- cubic ScSb(100) contact to tetragonal LaCuOSe(102): r2SCAN+rVV10 with HSE06 band edges (remark: this method failed a lab check: a barrier's change between two metals on one substrate) Schottky barrier to the conduction band 1.63 eV, Schottky barrier to the valence band 1.00 eV
- lithium fluoride (Fm-3m): HSE06 hybrid DFT calculated bandgap 11.83 eV; vs observed: band gap 14.0 eV (approximate value)
- RhO2/β-Ga2O3(100): r2SCAN with HSE06 band edges (remark: this method failed its lab check) Schottky barrier to the conduction band 1.90 eV, Schottky barrier to the valence band 2.28 eV
- TiSi2(010) [Fddd] on a monoclinic BiSe2(100) substrate: r2SCAN+rVV10 minimum distance across the interface d_min 2.34 Å, interface dipole barrier -0.77 eV
- ZrB12/AlGaSb2(001): r2SCAN with HSE06 band edges (remark: this method failed its lab check) Schottky barrier to the conduction band 0.53 eV, Schottky barrier to the valence band 0.31 eV
- β-Mo2N(001) contact to tetragonal BaSe3(100): r2SCAN+rVV10 with HSE06 band edges (remark: this method failed a lab check: a barrier's change between two metals on one substrate) Schottky barrier to the conduction band 1.12 eV, Schottky barrier to the valence band 0.74 eV
- Au(111) coating on TiO2-terminated SrTiO3(001): r2SCAN+rVV10 separation between the metal and substrate slabs 2.54 Å
- Ir(001) coating on RuO2(101): r2SCAN+rVV10 ideal work of separation (W_sep) 3.15 J/m², effective work of adhesion min(W_sep, 2γ_metal) 3.15 J/m², equilibrium contact angle 97 degrees, separation between the metal and substrate slabs 1.58 Å
- VSi2/6H-SiC(0001): r2SCAN with HSE06 band edges (remark: this method failed its lab check) Schottky barrier to the conduction band 1.12 eV, Schottky barrier to the valence band 1.79 eV
- YGe/ZnS(110): r2SCAN meta-GGA interface energy -1.11 J/m²
- Zr2Si/Si(100), with interfacial W: r2SCAN meta-GGA interface energy 0.72 J/m²
- hexagonal Ta4AlC3(0001) on a tetragonal TlInSe2(100) substrate: r2SCAN+rVV10 (remark: this method failed a lab check: work of separation) separation work 2.02 J/m²